DFT results

[r²SCAN+rVV10] Zn2GeS4 (space group I-4), (001) surface: specific surface energy = 0.75 J/m^2
[GGA-PBE] SrTh2Pt3 (space group Cmcm), (010) surface: specific surface energy = 0.38 J/m^2
[GGA-PBE] trimolybdenum phosphide (Mo3P) (space group I-42m), (110) surface: specific surface energy = 1.72 J/m^2
[r²SCAN+rVV10] ilmenite-type CuVO3 (space group R-3), (0001) surface: specific surface energy = 0.77 J/m^2
[r²SCAN] Mg10Pd9Au2 (space group I4mm), (116) surface: specific surface energy = 1.25 J/m^2
[r²SCAN+rVV10] wülfingite (zinc hydroxide), (011) surface: specific surface energy = 0.73 J/m^2
[r²SCAN+rVV10] BaYbSbH (space group P4/nmm), (001) surface: specific surface energy = 0.35 J/m^2
[r²SCAN+rVV10] Ba3OTe (space group Pnma), (001) surface: specific surface energy = 0.43 J/m^2
[r²SCAN] copper(II) selenide (CuSe) (space group P-6m2), (0001) surface: specific surface energy = 0.34 J/m^2
[GGA-PBE] SrLa2Ir3Sn3 (space group Amm2), (011) surface: specific surface energy = 0.91 J/m^2
[r²SCAN+rVV10] CdSnCl6 (space group R-3), (10-11) surface: specific surface energy = 0.25 J/m^2
[r²SCAN+rVV10] Tl2AlSe2Br (space group Cccm), (110) surface: specific surface energy = 0.22 J/m^2